DFT results

germanium (111), monolayer hydrogen-terminated (one H per top Ge atom), after 4.8 H per nm² are replaced by bromine, 1.25 nm² supercell | r2SCAN+rVV10 | avg. Bader partial charge prior to modification, surface Ge binding 1 added Br: 0.31 e | mean net atomic charge (Bader) after modification, surface Ge with 1 added Br neighbours: 0.40 e | average backbond length to Ge before the modification for surface Ge bound to 1 of the added Br (intact backbonds only): 2.438 Å | mean bond distance from surface Ge carrying 1 added Br to its back-bonded Ge neighbors, intact bonds, after modification: 2.440 Å
MoS2, recoiling S atom, 2H polytype, bonded to 3 Mo, 150-atom cell at 0 K, at r2SCAN+rVV10's lattice, kicked along [-1 0.24 0.76 0.03], 38° from pointing at a bonded neighbour, on a line that passes 0.9 Å from the S atom 3.0 Å ahead, one trajectory after a recoil of 18.8 eV | r2SCAN molecular dynamics | potential energy relative to the perfect crystal at 442.89 fs: 11.59 eV
TiSi (Pnma), Be migration by the vacancy mechanism, on Si's site, paired with a vacancy of Si, axes b < c < a | DFT-r2SCAN (remark: this method missed its lab check) | E_a for diffusion at constant c_v: 2.90 eV
CH3CH* on Rh(100) | rev-vdW-DF2 | shortest adsorbate-to-substrate C–Rh bond distance: 2.04 Å | shortest adsorbate-to-substrate H–Rh bond distance: 1.92 Å | d_max(C-H) within the adsorbate: 1.24 Å | C–C bond length in the adsorbate: 1.52 Å
rhombohedral Sb2Te3 (R-3m, no. 166), Ta-for-Sb substitution (TaSb) | DFT-HSE06 (remark: an unsure finite-size correction; spin-orbit coupling matters here, and is left out; a less sure level; less sure for a partly filled d or f shell; a charge may not be stable; this method missed its lab check) | (1+/2+) thermodynamic transition level above the valence band edge: 0.28 eV
B-site-doped BAs (F-43m) with 5.7×10²⁰ Sn atoms per cm³ (1.56% of that sublattice), regularly spaced neutral dopants, constrained to the pristine r2SCAN cell, no SO coupling | TASK on r2SCAN geometries (remark: the same calculation in HSE06 missed its lab check) | computed band gap change of the undoped host at the same electron concentration in a jellium background: -0.010 eV | conductivity effective mass of the undoped host with an equal electron concentration in jellium: 0.312 m_0 | bare free-carrier plasmon energy of the impurity-free host with the same number of added electrons in jellium: 1.59 eV
hexagonal Ru (P63/mmc, no. 194), substitutional-interstitial Mn-H pair (Mn on the Ru site), 96-site cell, d_pair = 3.55 Å, 2 host neighbors in common, CN(H–Ru) = 6 | PBEsol on rescaled r2SCAN geometries (remark: not checked against measurements; the functionals find different magnetic states) | binding energy E_b (positive values indicate an attractive interaction): 0.007 eV
cubic Ni3Si (Pm-3m, no. 221), Sn diffusion by exchange with a vacancy, initial configuration Sn on Ni site plus V(Ni), ground-state pair has Sn shifted to the Si site | PBEsol on r2SCAN geometries (remark: the same calculation in r2SCAN missed its lab check; an upper bound) | E_a for diffusion at constant c_v: 0.72 eV
monolayer H-MoTe2 on a polar monolayer of α-In2Se3, 2×2 on √3×√3 cells, rotated by 30°, the polar layer strained to fit, the polar layer's dipole away from H-MoTe2, which lies on its sixfold side | optB86b-vdW (remark: not checked against measurements; rough, as the gap is nearly or fully closed) | electric potential of the vacuum above relative to the vacuum below: -0.645 V
cubic GaAl3P4 (P-43m, no. 215), Ge-for-Ga substitution (GeGa), atomically ordered alloy | DFT-HSE06 | distance between Ge and its nearest neighbor P in the 0 charge state: 2.40 Å | displacement of Ge from the lattice site in charge state 0: 0.00 Å
Y2Si2O7 (amorphous), reaction Y-O + NH3 → Y-NH2 + H-O of one molecule with one Y-O bond, bond length 2.3 Å (representative site), attacked Y bonded to 7 O, leaving O bonded to 1 Si and 3 Y, angles to the bond 98°, 105° and 129°, precursor state with the molecule alongside | r2SCAN+rVV10 (remark: a learned potential made the glass) | r(Y_attacked–O_leaving): 2.26 Å | Y(attacked)–N(molecule) distance: 2.56 Å | separation of the migrating hydrogen from the molecule-derived nitrogen: 1.02 Å | distance of the transferred hydrogen atom from the leaving oxygen atom: 3.53 Å
elementary step Al(CH3)3(ads) + CuI(ads) → Al(CH3)3I(ads) + Cu(ads) on θ-CuAl2(101) (Al/Cu termination) | harmonic transition-state theory on optB88-vdW//rev-vdW-DF2 (remark: the same calculation in rev-vdW-DF2 missed its lab check on barriers; the surface itself rearranges; no saddle was found on the path; further bonds break past the saddle) | common logarithm of the rate constant of the forward reaction in s⁻¹ per site, at 200 °C and unit coverages: 10.9 | common logarithm of the rate constant of the forward reaction in s⁻¹ per site, at 300 °C and unit coverages: 11.5 | common logarithm of the rate constant of the forward reaction in s⁻¹ per site, at 400 °C and unit coverages: 11.8 | base-10 logarithm of the per-site reverse rate constant in s⁻¹ at 300 °C and unit coverages: 13.1
clean monoclinic HfO2(-111) surface, band of the antisymmetric N-C stretch of CH3 bonded to N (mixed with the rock of CH3 bonded to N; the higher in wavenumber of 2 such; one mode per cell) at the reacting site after the step SiMe2(NMe2)2 → SiMe2(NMe2)* + NMe2*, 1.3 nm² surface cell | DFT-PBEsol (remark: not checked against measurements; the product may have lower forms; rough, from few k-points) | integrated IR absorption intensity per cell, summed over both in-plane polarisations: 74 km/mol
(Na, Sc)-codoped ZnO in the rocksalt structure (25% and 25% of cation sites, respectively), relaxed lattice parameters and positions (zero stress), one Zn24Na12Sc12O48 SQS, no configurational averaging | DFT (LDA) (remark: not checked against measurements) | cell length a: 4.324 Å
InP, complex formed by a vacant P site and a Si-for-In substitution (VP–SiIn), charge 0, Cs symmetry, local vibrational mode: the 6th highest of 6, in a phonon gap | DFT-r2SCAN | angle of the mode eigenvector to a ⟨110⟩ axis at the defect's silicon atom: 2 °
C (Fd-3m), Mg on C's site next to a vacancy of C, net spin 0 μB at charge 0 and 1 μB at charge -1, in a metastable form at charge -1 | DFT-HSE06 (remark: may be a broken-symmetry spin state; such values missed their lab check) | lattice relaxation energy in charge state 0, starting from the relaxed structure of charge state -1: 0.15 eV | Huang–Rhys factor S for relaxation in charge state 0 from the geometry of charge state -1: 1.9 | effective phonon frequency ħΩ for charge state 0 in the 0/-1 configuration coordinate diagram: 77 meV | lattice relaxation energy in charge state -1, starting from the relaxed structure of charge state 0: 0.13 eV | Huang–Rhys factor S for relaxation in charge state -1 from the geometry of charge state 0: 1.7 | effective phonon frequency ħΩ for charge state -1 in the 0/-1 configuration coordinate diagram: 78 meV